Computed values

amorphous Si3N4 with surface densities of 4.3 NH2 and 4.3 NH per nm², butanal adsorbed, surface cell area 1.16 nm² / optB88-vdW//r2SCAN+rVV10 (remark: not checked against measurements; one patch of a glass that a learned potential made; the slab has a lower form) / non-dissociative adsorption energy (negative if bound): -0.80 eV
clean W(110) surface, HfCl4 adsorbed on a full inhibitor layer of 1,3-diisopropylimidazol-2-ylidene (bound by IiPr → C9H15N2* + ½ H2; 1.3 per nm²), surface cell area 1.48 nm² / rev-vdW-DF2//r2SCAN+rVV10 (remark: not checked against measurements) / non-dissociative adsorption energy (negative if bound): -2.07 eV
amorphous SiO2 surface bearing 4.1 OH groups per nm², H2 adsorbed on a full inhibitor layer of trimethoxy(phenyl)silane (bound by SiPh(OMe)3 + H* → SiC8H11O2* + CH4O; 2.1 per nm²), surface cell area 1.45 nm² / r2SCAN+rVV10 (remark: this method missed its lab check on layers' densities and losses; one patch of a glass that a learned potential made; the slab has a lower form) / non-dissociative adsorption energy (negative if bound): -0.03 eV
bare TiN(100), tricarbonyl(1,3-cyclohexadiene)ruthenium adsorbed on a full inhibitor layer of butanal (bound by butanal → C4H7O* + ½ H2; 5.6 per nm²), less one molecule per cell,, 1.78 nm² cell / rev-vdW-DF2//r2SCAN+rVV10 (remark: not checked against measurements; its electronic state is in doubt) / non-dissociative adsorption energy (negative if bound): -0.46 eV
clean Ru(0001) surface, tricarbonyl(trimethylenemethane)ruthenium adsorbed on a full inhibitor layer of 2,2,6,6-tetramethyl-3,5-heptanedione (enol) (bound by Hthd → C11H19O2* + ½ H2; 1.9 per nm²), less one molecule per cell,, surface cell area 1.57 nm² / r2SCAN+rVV10 (remark: not checked against measurements) / non-dissociative adsorption energy (negative if bound): -1.24 eV
bare Cu(111), (ethylcyclopentadienyl)(pyrrolyl)ruthenium adsorbed, 0.88 nm² cell / rev-vdW-DF2//r2SCAN+rVV10 (remark: this method missed its lab check on desorption; a lower, reacted state exists; crowded by its periodic images) / non-dissociative adsorption energy (negative if bound): -1.30 eV
amorphous Al2O3 surface bearing 7.2 OH groups per nm², HfCl4 adsorbed on a full inhibitor layer of bis(dimethylamino)dimethylsilane (bound by SiMe2(NMe2)2 + H* → SiC4H12N* + C2H7N; 1.8 per nm²), less one molecule per cell,, surface cell area 1.11 nm² / r2SCAN+rVV10 (remark: not checked against measurements; includes a rearrangement of the surface; one patch of a glass that a learned potential made; the slab has a lower form) / non-dissociative adsorption energy (negative if bound): -2.67 eV
amorphous HfO2 surface bearing 6.7 OH groups per nm², dichlorobis(cyclopentadienyl)hafnium adsorbed on a full inhibitor layer of acetic acid (bound by AcOH + OH* → C2H3O2* + H2O; 6.7 per nm²), surface cell area 1.19 nm² / ωB97M-V//r2SCAN+rVV10 (remark: not checked against measurements; one patch of a glass that a learned potential made) / non-dissociative adsorption energy (negative if bound): -1.06 eV
amorphous InGaZnO4 surface bearing 6.9 OH groups per nm², tetrakis(dimethylamido)hafnium adsorbed on a full inhibitor layer of aniline (bound by aniline + OH* → C6H6N* + H2O; 4.3 per nm²), less one molecule per cell,, surface cell area 1.16 nm² / r2SCAN+rVV10 (remark: not checked against measurements; one patch of a glass that a learned potential made; the slab has a lower form) / non-dissociative adsorption energy (negative if bound): -0.91 eV
clean Mo(110) surface, bis(acetylacetonato)dioxomolybdenum adsorbed on a full inhibitor layer of butanethiol (bound by BuSH → C4H9S* + ½ H2; 5.9 per nm²), less one molecule per cell,, surface cell area 1.54 nm² / optB88-vdW//r2SCAN+rVV10 (remark: not checked against measurements) / non-dissociative adsorption energy (negative if bound): -0.99 eV